Calculated properties

| formula | symmetry | system | theory | calculated largest energy gap near the Fermi level [eV] | calculated energy gap between occupied and unoccupied states [eV] |
|---|---|---|---|---|---|
| calcium pyrotantalate (Ca$_{2}$Ta$_{2}$O$_{7}$) | No. 12 | Zr$_{\mathrm{Ta}}$, substitution level 1/6 | GGA-PBEsol | 4.522 | 0.000 |